First-principles data

HSE06 on r2SCAN geometries run on amorphous InGaZnO₄ with a low mass density of 5.53 g cm⁻³, Zn atom (bonded to 4 O; 3.53 Å from the defect) at interstitial H (charge -1; as H on metal; nearest metals In at 1.9 Å, In at 2.3 Å, Ga at 3.2 Å, In at 3.2 Å and In at 3.3 Å) (remark: such values missed their lab check; a learned potential made the glass; usually not the lowest form at this charge) finished: C_Q(⁶⁷Zn) = 28.0 MHz
r2SCAN+SOC run on NbRh₃ in P6₃/mmc (remark: not checked against measurements) finished: ρλ along the a axis at constant λ = 9.96 ×10⁻¹⁶ Ω m², resistivity–mean free path product for transport along c, constant-λ approximation = 8.34 ×10⁻¹⁶ Ω m², orientation-averaged ρ₀λ figure of merit in the constant-mean-free-path approximation = 9.35 ×10⁻¹⁶ Ω m²